Simulation summary

According to r²SCAN + harmonic transition-state theory, He_i migration in Mo in Im-3m (remark: not checked against measurements; rough, as the barrier is comparable to kT; most of the impurity would be trapped at vacancies, so a measured diffusivity would be lower) has a common logarithm of the diffusion constant in m² s⁻¹ at 100 °C of -8.2, a common logarithm of the diffusion constant in m² s⁻¹ at 400 °C of -7.8, a common logarithm of the diffusion constant in m² s⁻¹ at 800 °C of -7.5, an apparent activation energy of the diffusion coefficient at 400 °C of 0.08 eV and a log₁₀ of the diffusivity prefactor in m²/s at 400 °C of -7.2. According to r²SCAN + harmonic transition-state theory, H_i migration in N1 Ta2 in P-31m ([001] direction, where diffusion is slowest, tunnelling not included) (remark: not checked against measurements; reaching this path from the most stable site may cost more) has a common logarithm of the diffusion constant in m² s⁻¹ at 100 °C of -18.5, a common logarithm of the diffusion constant in m² s⁻¹ at 400 °C of -12.9, a common logarithm of the diffusion constant in m² s⁻¹ at 800 °C of -10.5, an apparent activation energy of the diffusion coefficient at 400 °C of 0.91 eV and a log₁₀ of the diffusivity prefactor in m²/s at 400 °C of -6.2. At the r²SCAN + harmonic transition-state theory level, I_i migration in Ir in Fm-3m (pathway passes through substitutional I on the Ir site, with the Ir atom kicked out) (remark: not checked against measurements; the small cell strains the interstitial, raising its energy; the small cell strains the saddle, raising its energy; most of the impurity would be trapped at vacancies, so a measured diffusivity would be lower) shows a common logarithm of the diffusion constant in m² s⁻¹ at 100 °C of -28.9, a common logarithm of the diffusion constant in m² s⁻¹ at 400 °C of -18.6, a common logarithm of the diffusion constant in m² s⁻¹ at 800 °C of -13.8, an apparent activation energy of the diffusion coefficient at 400 °C of 1.71 eV and a log₁₀ of the diffusivity prefactor in m²/s at 400 °C of -5.8. At the RPBE + harmonic transition-state theory on rescaled r²SCAN geometries and vibrations level, O_i migration in Hf in P63/mmc (direction of lowest diffusivity, approximately isotropic) (remark: the same calculation in r2SCAN missed its lab check on diffusivities) shows a common logarithm of the diffusion constant in m² s⁻¹ at 100 °C of -31.5, a common logarithm of the diffusion constant in m² s⁻¹ at 400 °C of -20.2, a common logarithm of the diffusion constant in m² s⁻¹ at 800 °C of -15.0, an apparent activation energy of the diffusion coefficient at 400 °C of 1.88 eV and a log₁₀ of the diffusivity prefactor in m²/s at 400 °C of -6.2.